VSiO(PO4)2 in P4/ncc was studied in r2SCAN+U, where its formation energy from the elements equals -2.61 eV per atom. Zr6Rh16Si7 in Fm-3m was studied in r2SCAN, where its formation energy from the elements equals -1.01 eV per atom. Within r2SCAN+rVV10, lead monoxide in P-43m is found to have a formation energy from the elements of -1.14 eV per atom. In experiments on PbO (litharge, P4/nmm), the formation enthalpy is -217.3 kJ/mol (298 K). RbKV2H6 in P-6m2 was studied in r2SCAN+rVV10, where its formation energy from the elements equals -0.34 eV per atom. Within r2SCAN+rVV10, CsPbAs in R3m is found to have a formation energy from the elements of -0.48 eV per atom. K2P3 in Fddd was studied in r2SCAN+rVV10, where its formation energy from the elements equals -0.56 eV per atom. Within r2SCAN, Fe3Co4Al in I4_1/amd is found to have a formation energy from the elements of -0.31 eV per atom. Within r2SCAN+rVV10, BaRhP in P2_13 is found to have a formation energy from the elements of -1.14 eV per atom. Within r2SCAN, PbSn3 in P-6m2 is found to have a formation energy from the elements of 0.18 eV per atom. vacancy-ordered double perovskite cesium hexachlorostannate(IV) in Fm-3m was studied in PBE, where its formation energy from the elements equals -1.57 eV per atom. Within r2SCAN, Pd2SI2 in I41/amd is found to have a formation energy from the elements of -0.35 eV per atom. Within r2SCAN, Fe2P-type barium iodide is found to have a formation energy from the elements of -2.09 eV per atom. When BaI2 (Pnma) is measured, the formation enthalpy is -602 kJ/mol (298 K).